Simulation summary

Calculations on NbIn4S2 [P-3m1] (wavelength: 633, thickness: 10) with r2SCAN+rVV10, for the best-conducting or the mean polarisation yield a ħω_p of the lowest plasmon (most conductive polarisation or polarisation average) of 9.91 eV.